First-principles data

formula & case & method & remark & out-of-plane dielectric constant between fields of ±1 MV/cm & out-of-plane induced polarization at 1 MV/cm [μC/cm2] & energy stored per unit volume at a through-thickness field of 1 MV/cm [J/cm³] \\
\hline
rutile TiO2 & (100) film at +3% biaxial strain, space group Pnn2, the ideal rutile cell's axes, single domain at 0 K and fixed strain & r2SCAN+rVV10 with PBEsol's Born charges and ε∞ & this method missed its lab check; the cell is polar, so this may be a frozen ferroelectric's response; undoped rutile TiO2 comes out much too soft & 151 & 13.32 & 6.94 \\